Simulation summary

Compound  Space group  Functional  Curie Weiss temperature [K]  observed
RbFeScF6  #5  r2SCAN+U  0.24  -
LiAgBaF6  P312  r²SCAN  -4.6  -
Ba3Cr2H12  #164  r²SCAN  2.4  -
CrCoP  Pnma  r²SCAN  -545  -
La12Co6Al  #204  r²SCAN  205  -
Cs2NaMoF6  Fm-3m  r2SCAN+U  -1.3  -
CoAl2F9  #12  r2SCAN+U  -18  -
La21Fe8Sn7C12  #225  r²SCAN  -477  -
GdCl3  #63  r2SCAN+rVV10  0.92  GdCl3 (P63/m): Curie-Weiss temperature 2.6 K
NaBaCrCl6  #149  r2SCAN+U+rVV10  -1.5  -
C14H18Cu2N2O14  P-1  r2SCAN+rVV10  -5.5  -
CuV2(NH3)2O6  #13  r2SCAN+U  -1.9  -